First-principles data

DFT (r2SCAN) gives ordered MgGa₀.₅Al₀.₅ (space group P4/mmm) an electric field gradient Vzz at Mg of 0.19 ×10²¹ V/m², a Mg quadrupolar asymmetry parameter ηQ of 0.82, an absolute value of eQV_zz/h at the magnesium nucleus of 0.927 MHz, a highest pure quadrupole resonance frequency of magnesium of 0.252 MHz, an electric field gradient Vzz at Ga of -1.70 ×10²¹ V/m² and a Ga quadrupolar asymmetry parameter ηQ of 0.00.
DFT (r2SCAN) predicts that Sr3Ac2N4 (space group C2/m) has a g(EF) of 0.18 per eV per atom.
r²SCAN+rVV10 gives NaScGa2I6 (space group R3) a ⟨q_Bader⟩(Na) of 0.87 e, a ⟨q_Bader⟩(Sc) of 1.80 e, a ⟨q_Bader⟩(Ga) of 0.57 e and a ⟨q_Bader⟩(I) of -0.64 e.
DFT (r2SCAN) gives Li₃SrMnN₃ (space group R-3) an electric field gradient Vzz at N of -1.06 ×10²¹ V/m², a N quadrupolar asymmetry parameter ηQ of 0.47, an absolute value of eQV_zz/h at the nitrogen nucleus of 0.524 MHz and a highest pure quadrupole resonance frequency of nitrogen of 0.455 MHz.
r²SCAN+rVV10 predicts that LaYSbTe (space group R3m) has a K0 of 62 GPa.
DFT (r2SCAN) gives Ba₄CaIr₃O₁₂ (space group C2/m) an average QTAIM atomic volume of Ba of 23.2 Å3, an average QTAIM atomic volume of Ca of 10.6 Å3, an average QTAIM atomic volume of Ir of 11.2 Å3 and an average QTAIM atomic volume of O of 13.1 Å3.
DFT (r2SCAN) predicts that fluorpyromorphite (Pb₅(PO₄)₃F) has a G of 27.9 GPa, a Young's modulus (Y) of 74.4 GPa, a Poisson ratio (ν) of 0.33, a density ρ of 7.08 g/cm3, a bulk modulus of elasticity of 73.3 GPa and a universal anisotropy index A^U of 0.12.
DFT (r2SCAN) predicts that copper diselenide (CuSe₂) (space group P6₃/mmc) has a ⟨q_Bader⟩(Cu) of 0.53 e and a ⟨q_Bader⟩(Se) of -0.26 e.
DFT (r2SCAN) gives Zr₄Co₃Rh (space group Pm) an unscreened plasma frequency of 2.59 eV, a Fermi velocity vF (rms) of 2.87 ×10⁵ m/s, a product of electrical resistivity ρ and carrier mean free path λ of 22.8 ×10⁻¹⁶ Ω m², a ħω_p,min of 2.20 eV, an ωp,max of 2.76 eV and a product of bulk resistivity and mean free path (ρ0λ) along the optimal axis of 19.3 ×10⁻¹⁶ Ω m².
DFT (r2SCAN) predicts that Ti2Rh2BiSb (space group Pm) has a r2SCAN gap without SOC of 0.91 eV.
DFT (r2SCAN) predicts that La₆MgSi₂ (space group Immm) has a g(EF) of 0.81 per eV per atom.
r²SCAN+rVV10 gives Rb₂Cu₂MnTe₄ (space group C2/m) a magnitude of the Mn spin magnetic moment with spin-orbit coupling of 3.98 μB and a total spin mag. moment incl. SO coupling of 3.81 μB per formula unit.